Compound & System & Theory & Remark & Result \\
\hline
amorphous In-Ga-Zn oxide (In:Ga:Zn = 1:1:4) & Zn atom (bonded to 4 O; to 5 O without the defect; 3.02 Å from the defect) at an O vacancy holding one H (charge +1; as H on metal; the missing O was bonded to 4 Zn; nearest metals Zn at 2.0 Å, Zn at 2.0 Å, Zn at 2.0 Å, Zn at 3.0 Å and Zn at 3.4 Å) & HSE06 on r²SCAN geometries & such values missed their lab check; a learned potential made the glass & zinc-67 quadrupolar coupling C_Q -5.6 MHz \\
a-In–Ga–Zn–O with cation ratio In:Ga:Zn = 1:3:6 & Zn atom (bonded to 5 O; 3.71 Å from the defect) at an O vacancy holding one H (charge -1; as H on metal; the missing O was bonded to 1 Ga and 2 Zn; nearest metals Ga at 1.5 Å, Zn at 1.7 Å, Zn at 1.8 Å, Zn at 2.7 Å and Ga at 3.3 Å) & HSE06 on r²SCAN geometries & such values missed their lab check; a learned potential made the glass; metals trap two of the electrons, and in HSE06 such forms are almost never as stable as charge +1 & zinc-67 quadrupolar coupling C_Q -6.2 MHz \\
amorphous InGaZnO4 & Zn atom (bonded to 4 O; 3.30 Å from the defect) at an O vacancy holding one H (charge -1; as H on metal; the missing O was bonded to 1 In and 2 Zn; nearest metals Zn at 1.9 Å, In at 2.2 Å, Zn at 2.4 Å, Ga at 3.0 Å and Zn at 3.5 Å) & LAK on r²SCAN geometries & such values missed their lab check; a learned potential made the glass; metals trap two of the electrons, and in HSE06 such forms are almost never as stable as charge +1 & zinc-67 quadrupolar coupling C_Q -15.2 MHz \\
amorphous indium-zinc oxide (1:3 In:Zn) & Zn atom (bonded to 4 O; 2.66 Å from the defect) at interstitial H (charge -1; as H on metal; nearest metals Zn at 1.7 Å, Zn at 1.7 Å, Zn at 2.6 Å, Zn at 2.6 Å and Zn at 2.7 Å) & r2SCAN meta-GGA & such values missed their lab check; a learned potential made the glass; usually not the lowest form at this charge & zinc-67 quadrupolar coupling C_Q 14.3 MHz; electric-field-gradient (EFG) asymmetry η 0.47 \\
a-In–Ga–Zn–O with cation ratio In:Ga:Zn = 3:1:2 & Zn atom (bonded to 4 O; 3.29 Å from the defect) at interstitial H (charge -1; as a hydroxyl; nearest metals Zn at 2.2 Å, In at 2.4 Å, In at 2.6 Å, In at 2.7 Å and Ga at 3.0 Å) & LAK on r²SCAN geometries & such values missed their lab check; a learned potential made the glass; metals trap two of the electrons, and in HSE06 such forms are almost never as stable as charge +1 & zinc-67 quadrupolar coupling C_Q 38.4 MHz \\
amorphous In-Ga-Zn oxide (In:Ga:Zn = 1:2:1) & Zn atom (bonded to 3 O; to 4 O without the defect; 1.59 Å from the defect) at an O vacancy (charge 0; the missing O was bonded to 2 Ga and 1 Zn; nearest metals Zn at 1.6 Å, Ga at 1.6 Å, Ga at 1.6 Å, Ga at 3.1 Å and Ga at 3.3 Å) & r2SCAN meta-GGA & such values missed their lab check; a learned potential made the glass & zinc-67 quadrupolar coupling C_Q 12.9 MHz; electric-field-gradient (EFG) asymmetry η 0.88 \\
a-In–Ga–Zn–O with cation ratio In:Ga:Zn = 2:2:1 & Zn atom (bonded to 4 O; 3.48 Å from the defect) at interstitial H (charge -1; as H on metal; nearest metals In at 1.8 Å, Ga at 1.9 Å, Zn at 3.3 Å, In at 3.4 Å and In at 3.4 Å) & r2SCAN meta-GGA & such values missed their lab check; a learned potential made the glass; usually not the lowest form at this charge; includes a lasting rearrangement of the glass & zinc-67 quadrupolar coupling C_Q 11.7 MHz; electric-field-gradient (EFG) asymmetry η 0.89 \\
amorphous In-Ga-Zn oxide (In:Ga:Zn = 2:1:3) & Zn atom (bonded to 4 O at 1.90 to 2.17 Å), defect-free, quenched sample 1 & r2SCAN meta-GGA & such values missed their lab check; a learned potential made the glass & zinc-67 quadrupolar coupling C_Q 28.4 MHz; electric-field-gradient (EFG) asymmetry η 0.53 \\